First-principles data

r²SCAN predicts that Sn3Pt2RuLa3 [P-62m] has a quadrupole coupling size (Ru) of 13.6 MHz, a highest NQR line (Ru) of 4.09 MHz, a field gradient Vzz (Pt) of 45.0 ×10²¹ V/m² and a field gradient's asymmetry (Pt) of 0.00.

r2SCAN+rVV10 gives Pb (110) on a SrTa4O11 (10-12) substrate (remark: this method failed a lab check: work of separation) a work of separation of 0.55 J/m².